DFT results

MgCdZnO$_{3}$ (P3m1, trigonal), -1.5% uniaxial strain parallel to [1$\bar{1}$00]
functional: PBEsol on HSE06 bands + spin-orbit coupling
direction-averaged μ$_{e}$ at 300 K: 194.7 cm2/V·s
μ$_{e}$ along the stress axis at 300 K: 170.6 cm2/V·s
average μ$_{e}$ perpendicular to the stress direction at T = 300 K: 206.7 cm2/V·s

rutile stannic oxide, shear strain of +4.5% between the [100] and [001] directions
functional: PBEsol on HSE06 bands + spin-orbit coupling
direction-averaged μ$_{e}$ at 300 K: 369.5 cm2/V·s
measured: unstrained SnO2 (rutile, P42/mnm): electron mobility 240 cm²/(V s) (single crystal, 300 K, Hall mobility)

YPdAs (F-43m)
functional: PBEsol on HSE06 bands + spin-orbit coupling
direction-averaged μ$_{e}$ at 300 K: 97.73 cm2/V·s
hole mobility μ$_{h}$ at 300 K (averaged over directions): 1278 cm2/V·s

zinc metagermanate (Amm2, orthorhombic), +1% uniaxial strain parallel to [010]
functional: PBEsol on HSE06 bands + spin-orbit coupling
direction-averaged μ$_{e}$ at 300 K: 134.0 cm2/V·s
μ$_{e}$ along the stress axis at 300 K: 123.9 cm2/V·s
average μ$_{e}$ perpendicular to the stress direction at T = 300 K: 139.1 cm2/V·s